DFT results

Q: What does r2SCAN+rVV10 give for the etch step *NbF2 + *F → NbF3(g) (the Nb is an adatom, and takes F from the terrace) on Nb(110) with a terrace F density of 3.3 per nm² (1.23 nm² cell)?
A: The r(Nb-F) at the TS, bond formed is 2.17 Å, the Nb–F separation at the saddle point (shortest of 3 bonds broken in the reaction) is 2.19 Å, the length of the longest of 3 scissile Nb-F bonds in the transition-state geometry is 3.40 Å and the lower bound on the magnitude of the transition-state imaginary frequency is 82 cm^-1.